## GaAl2P3 (space group No. 119), (100) surface plane, slab thickness = 5.8 Å
PBEsol results
E_vac − E_CBM: 5.21 eV

## TaSSe (space group No. 186)
PBE+D3(BJ) results
N(E) within ~0.2 eV of EF: 0.755 states/eV per atom

## CoPd2Ni (space group No. 25), (110) surface plane, slab thickness = 10.6 Å
PBEsol results
surface energy γ: 1.86 J/m^2

## cuprous sulfide, (001) film, t ≈ 8 Å, outermost Cu atoms replaced with Ag
PBEsol results
calculated smallest direct gap: 0.682 eV

## Be2Ge2As3P (space group No. 6)
PET-OMat-S (machine-learned potential) results
compression modulus: 67 GPa

## RuCuAl4 (space group No. 97), (100) surface plane, slab thickness = 8.9 Å
PBEsol results
average nearest-neighbor distance ⟨dNN⟩: 2.502 angstrom
separation of the film's two opposite outermost atomic planes: 7.365 angstrom
minimum nearest-neighbour distance: 2.478 angstrom

## Sn2Si2Ge3C (space group No. 8), (010) surface plane, slab thickness = 9.7 Å
PBEsol results
work function φ: 4.44 eV

## PbHgTe2 (space group No. 156), sheet, layer count 1
r2SCAN+D3(BJ) results
ionization potential (IP): 5.43 eV

## SiGeS4O12 (space group No. 2)
r2SCAN results
calculated bandgap energy: 4.71 eV

## orthorhombic PtSi (space group Pnma), (010) surface, 9.0 Å film
optB88-vdW results
work function φ: 5.18 eV
experiment: PtSi (Pnma): work function = 5.4 eV (approximate mid-value of reported values)

## HfZrMo2W2 (space group No. 44)
RPBE results
N(E) within ~0.4 eV of EF: 0.538 states/eV per atom

## rubidium bromide (space group No. 221), (110) surface plane, slab thickness = 22.4 Å
LDA results
E_vac − E_CBM: 1.70 eV

## CsNC (space group No. 38), C_N⁰ center, 36-atom simulation cell
r2SCAN results
M_tot per cell: 1 Bohr magnetons
highest spin magnetic moment among all atomic sites: 0.164 Bohr magnetons

## TiHfO4 (space group No. 51), Va_Hf⁰ center, 24-atom simulation cell
revTPSS results
M_tot per cell: 2 Bohr magnetons
highest spin magnetic moment among all atomic sites: 0.385 Bohr magnetons

## Hf3Ti3N4O6 (space group No. 38), Cl_O center (next to 4 Ti), x_Cl = 16.7%
LDA results
remark: doubtful
calculated largest gap near EF: 1.456 eV

## PbSiGe2 (space group Cm)
PBE results
N(E) within ~0.4 eV of EF: 0.139 states/eV per atom
highest Γ-point phonon frequency of the simulation cell: 360.6 1/cm

## CsAuBr3 perovskite (space group No. 139), (100) surface plane, slab thickness = 15.9 Å
HSE06@PBE results
calculated smallest direct gap: 1.727 eV
experiment: bulk CsAuBr3 (I4/mmm): band gap = 1.6 eV

## Ru3Sb (space group Pm-3m), (111) surface, 9.0 Å film
PBEsol results
surface energy γ: 1.42 J/m^2

## TlBiCl4 (space group No. 65)
PBEsol results
atomic volume: 34.1 A^3/atom

## NbSSe (space group P63mc), sheet, 3 layers
PBE results
N(E) within ~0.2 eV of EF: 0.902 states/eV per atom

## In4P3As (space group No. 8), (010) surface plane, slab thickness = 8.4 Å
r2SCAN results
E_vac − E_CBM: 3.80 eV

## MnCoGe (space group No. 194), (11-20) surface plane, slab thickness = 8.0 Å
MACE-MPA-0 (machine-learned potential) results
surface energy γ: 1.55 J/m^2

## InGaSe2 (space group Cm), sheet, 1 layer
PBE+D3(BJ) results
ionization potential (IP): 5.82 eV

## TiPdSi2 (space group No. 26), (010) surface plane, slab thickness = 4.8 Å
PBEsol results
calculated bandgap energy: 0.19 eV

## Cu3Sn (space group No. 194)
vdW-DF-cx results
remark: doubtful: it includes the strain energy of another functional's geometry
ΔEf: 0.02 eV per atom
experiment: Cu3Sn (ε): formation enthalpy = -30 kJ/mol

## BeZn2F6 (space group C222)
r2SCAN results
remark: doubtful
harmonic mean of the directional hole effective masses: 3.666 m₀

## tungsten, (111) surface plane, slab thickness = 4.6 Å
LDA results
surface energy γ: 3.94 J/m^2
experiment: W (Im-3m): mean surface energy = 2.765 J/m²

## AuPdZn2 (space group No. 225), (110) surface plane, slab thickness = 4.4 Å
r2SCAN results
work function φ: 4.64 eV

## FeCoPd2 (space group No. 47), (110) surface plane, slab thickness = 4.4 Å
PBE results
calculated bandgap energy: 0.00 eV

## Sb2AsPO10 (space group No. 5), Bi_Sb center, 1/4 substitution
LDA results
calculated largest gap near EF: 1.261 eV
calculated highest occupied to lowest unoccupied eigenvalue gap: 1.261 eV

## 1T-SnSSe, sheet, number of layers: 2
r2SCAN results
remark: doubtful
E_vac − E_CBM: 5.08 eV

## Cd2MgZnTe4 (space group No. 82)
PBE results
a-axis length: 6.514 angstrom
lattice constant c: 12.86 angstrom